Computed values

* YAG (Y3Al5O12) (space group Ia-3d), Na on Y's site: DFT-HSE06 (remark: a further charge may be stable) highest stable charge state 2 e, lower end of the stable charge-state range -2 e
* MgSe2Zn (space group P-4m2), Na interstitial (Na_i), an ordered alloy: DFT-HSE06 (remark: a lower state may be missing; this method missed its lab check) highest stable charge state 1 e, lower end of the stable charge-state range 0.00 e
* lead zirconate titanate 50/50 (space group R3m), Pt interstitial (Pt_i): DD-RSH-CAM (remark: a lower state may be missing; a further charge may be stable; a charge may not be stable; this method missed its lab check) highest stable charge state 5 e
* zinc-blende gallium monophosphide (space group F-43m), Ar interstitial (Ar_i): r2SCAN with HSE06 band edges (remark: the carriers may be the host's own; a lower state may be missing) highest stable charge state 2 e, lower end of the stable charge-state range 0.00 e